Relaxed structures from a DFT study of Ta on Hf's site next to Y on Hf's site in HfO2 (Pca21)

They can include metastable forms, forms that only their symmetry keeps from distorting, and reference structures, such as a clean host or a free molecule. Many lattices were held, and may come from another functional. Learned potentials proposed many of the starting structures, and made any amorphous part.

A supercell with the defect (46 Hf, 96 O, 1 Ta and 1 Y atoms, charge -1, net moment 1 μB), relaxed in HSE06:
144
Lattice="-5.2461 -10.0602 5.0588 -5.2461 5.0301 -10.1176 5.2461 -5.0301 -10.1176" pbc="T T T"
Hf -0.179 -1.186 -17.69
O -1.404 -4.838 -16.443
O -1.405 0.196 -16.415
O -0.708 -2.17 -15.874
Hf -2.445 -6.203 -15.174
Hf 0.173 -3.864 -15.174
Hf -2.449 -1.173 -15.164
O -3.843 -5.218 -13.912
O -1.211 -4.833 -13.905
O -3.835 -0.184 -13.91
O -1.214 0.19 -13.899
O -1.907 -7.202 -13.358
O -4.541 -2.861 -13.355
O 0.705 -2.86 -13.368
O -1.922 -2.165 -13.352
O -4.5 -7.864 -13.206
Hf 2.446 -3.869 -12.651
Hf -2.804 -8.889 -12.623
Hf -5.427 -6.194 -12.625
Hf -0.18 -6.209 -12.639
Hf -2.8 -3.861 -12.642
Hf -0.172 -1.174 -12.644
Hf -2.797 1.178 -12.629
O -4.037 -10.254 -11.359
O -1.403 -9.872 -11.374
O -4.031 -5.218 -11.375
O 1.19 -5.211 -11.38
O 3.771 -4.913 -11.421
O -1.415 -4.841 -11.381
O -4.032 -0.195 -11.383
O -1.403 0.188 -11.379
O -3.302 -7.916 -10.76
O -5.957 -7.186 -10.814
O -0.703 -7.199 -10.825
O -3.324 -2.864 -10.828
O 1.934 -2.853 -10.843
O -5.952 -2.174 -10.839
O -0.698 -2.167 -10.835
O -3.318 2.142 -10.805
Hf -2.457 -11.239 -10.12
Hf -5.076 -8.881 -10.108
Hf 0.174 -8.897 -10.11
Hf -2.446 -6.203 -10.105
Hf 2.784 -6.222 -10.097
Hf -5.076 -3.854 -10.107
Hf 0.176 -3.854 -10.114
Hf -2.446 -1.174 -10.113
Hf -5.075 1.168 -10.104
O -1.216 -9.895 -8.852
O -3.839 -5.22 -8.851
O 1.381 -5.227 -8.853
O -6.46 -4.844 -8.855
O -1.217 -4.837 -8.853
O -3.836 -0.2 -8.852
O -6.465 0.173 -8.855
O -1.211 0.184 -8.857
O -3.841 -10.253 -8.843
O 3.949 -4.919 -8.79
O -1.904 -12.259 -8.356
O -4.556 -7.889 -8.286
O 0.697 -7.888 -8.306
O 3.328 -7.252 -8.301
O -7.174 -7.192 -8.293
O -1.917 -7.188 -8.287
O -4.535 -2.863 -8.302
O 0.719 -2.856 -8.31
O -7.145 -2.177 -8.32
O -1.911 -2.171 -8.307
O -4.55 2.148 -8.29
Ta -0.227 -11.222 -7.568
Hf -2.807 -8.874 -7.59
Hf 2.43 -8.911 -7.581
Hf -5.425 -6.192 -7.577
Hf -0.17 -6.199 -7.578
Hf -2.793 -3.858 -7.584
Hf 2.456 -3.869 -7.592
Hf -8.055 -3.843 -7.573
Hf -5.417 -1.176 -7.581
Hf -0.168 -1.17 -7.583
Hf -2.795 1.173 -7.587
O -9.207 -5.294 -6.367
O 1.213 -10.253 -6.319
O -4.027 -10.24 -6.323
O -1.402 -9.759 -6.316
O -4.02 -5.218 -6.326
O 1.225 -5.212 -6.324
O -6.626 -4.819 -6.325
O -1.4 -4.829 -6.326
O -4.025 -0.19 -6.324
O -1.408 0.185 -6.329
O -0.734 -12.072 -5.882
O -3.334 -7.88 -5.774
O 1.917 -7.889 -5.773
O -5.958 -7.192 -5.776
O -0.686 -7.164 -5.751
O -3.318 -2.866 -5.777
O 1.922 -2.851 -5.781
O -8.501 -2.827 -5.817
O -0.699 -2.169 -5.78
O -5.914 -2.147 -5.762
O -3.333 2.164 -5.781
Hf -2.455 -11.191 -5.077
Hf -5.079 -8.872 -5.054
Hf 0.171 -8.886 -5.063
Hf -7.712 -6.185 -5.061
Hf -2.442 -6.198 -5.056
Hf -5.072 -3.853 -5.055
Hf 0.181 -3.851 -5.052
Hf -2.443 -1.178 -5.055
Y 0.128 -13.892 -5.031
O -3.842 -10.243 -3.794
O -1.226 -9.867 -3.794
O -3.835 -5.216 -3.799
O -6.46 -4.842 -3.797
O -1.209 -4.843 -3.796
O -3.838 -0.196 -3.796
O -1.215 0.175 -3.804
O -9.062 -5.265 -3.739
O -1.879 -12.265 -3.312
O -4.539 -7.885 -3.253
O -1.912 -2.188 -3.261
O -7.157 -7.212 -3.248
O -1.921 -7.195 -3.244
O -4.538 -2.862 -3.241
O 0.71 -2.857 -3.243
Hf -2.802 -8.881 -2.524
Hf -5.428 -6.202 -2.532
Hf -0.175 -6.206 -2.525
Hf -2.797 -3.861 -2.527
Hf -0.172 -1.17 -2.513
O -4.035 -10.241 -1.27
O -1.417 -9.868 -1.261
O -4.034 -5.224 -1.269
O -1.41 -4.848 -1.266
O -3.331 -7.886 -0.724
O -5.959 -7.202 -0.741
O -3.333 -2.872 -0.721
O -0.701 -2.182 -0.708
Hf -2.46 -11.224 0.017
Hf -5.082 -8.871 0.013
Hf -2.454 -6.207 0.01
O -3.85 -10.223 1.248
O -3.854 -5.223 1.259
O -4.552 -7.858 1.799
